ωB97X-D3(BJ) run on an intermediate of the gas-phase ligand exchange Ni(CH2CHCH2)Cp + Ga(CH3)3 → Ni(CH3)Cp + Ga(CH2CHCH2)(CH3)2, singlet, with both the old and the new bonds finished: Ga-C distance (bond that the reaction forms) = 2.44 Å, Ga-C Mayer bond order (bond that the reaction forms) = 0.42